Computed values

We ran PBEsol on HSE06 geometries on N on O's site next to Na on Zn's site in wurtzite ZnO in P63mc (charge -1, spin 1/2, about C3v symmetry, nucleus: Zn with 4 O at 1.97 to 2.00 Å, 2.89 Å from the atom with the most spin) and found that its quadrupole coupling eQVzz/h of ⁶⁷Zn is 5.56 MHz and its net spin on the atom (in its Voronoi cell) is 0.005 electrons.